Computed values

At the DFT (r2SCAN) level, LaMg5In7 (Imm2, No. 44) shows a ħω_p (intraband, unscreened) of 4.71 eV, a lowest bare plasma energy over all polarisations of 4.46 eV, a lowest bulk plasmon energy of 11.37 eV, a negative of the ratio of the real to the imaginary part of the permittivity at 633 nm of 0.69, a total solar absorptance of an opaque surface of 24 % and a T_vis of a 10 nm film of 14 %.
According to hybrid DFT (HSE06), NaCaInBr4 (Imma, No. 74) has a calculated band-gap energy of 3.86 eV.
According to DFT (r2SCAN), Sc3ZnAl3Si2 (P-62m, No. 189) has a ρλ product along the least favorable axis of 23.9 ×10⁻¹⁶ Ω m².
At the DFT (r2SCAN) level, BaMg2Ag2In2 (R-3m) shows an average net Bader charge per Ba atom of 1.25 e, an average net Bader charge per Mg atom of 1.47 e, an average net Bader charge per Ag atom of -1.17 e and an average net Bader charge per In atom of -0.92 e.
According to DFT (r2SCAN), Nb3AsTe3 (P63/m) has a Fermi-level density of states of 0.35 per eV per atom.
According to r2SCAN+rVV10, Ba2La4Sb3O2 (I4/mmm, No. 139) has a 5s-projected electron count per Sb site in the occupied bands of 1.6, a barycentre of the filled part of the Sb 5s band referenced to the Fermi energy of -9.24 eV, a 5p-projected electron count per Sb site in the occupied bands of 4.1, a barycentre of the filled part of the Sb 5p band referenced to the Fermi energy of -2.45 eV, a 2p-projected electron count per O site in the occupied bands of 4.8 and a barycentre of the filled part of the O 2p band referenced to the Fermi energy of -4.79 eV.
At the r2SCAN+U level, molybdenum(IV) oxide (Fm-3m, No. 225) shows a DOS effective mass m_d* of the conduction band of 3.5 m0, a N_C (300 K) of 1.6e+20 cm^-3, a ΔE to next CB (same spin) of 1.28 eV, a separation between E_c↑ and E_c↓ of 0.28 eV, a hole effective mass of 1.3 m0 and a density-of-states mass m_d* for holes of 5.4 m0.
According to DFT (r2SCAN), ordered ScPt2Ga0.5Al0.5 (Amm2, No. 38) has a Fermi-level density of states of 0.50 per eV per atom.